First-principles data

* cubic Cu [Fm-3m, #225], (111) cleavage through a layer of substitutional Ga on Cu sites, Ga areal density 4.52 nm⁻², i.e. 1 per 4 in-plane primitive cells, uncharged cell, interlayer spacing 2.06 Å at the cut: r2SCAN traction (at a rigid opening of 0.25 Å) 17.4 GPa, traction (at a rigid opening of 0.45 Å) 20.2 GPa, traction (at a rigid opening of 0.65 Å) 18.9 GPa, traction (at a rigid opening of 0.9 Å) 15.6 GPa, traction (at a rigid opening of 1.4 Å) 9.28 GPa, traction (at a rigid opening of 2.2 Å) 3.19 GPa
* cubic Al [Fm-3m, #225], (111) cleavage with H occupying interstitial sites on the fracture plane, H areal density 7.26 nm⁻², i.e. 1 per 2 in-plane primitive cells, uncharged cell, interlayer spacing 2.30 Å at the cut: r2SCAN traction (at a rigid opening of 2.2 Å) 1.96 GPa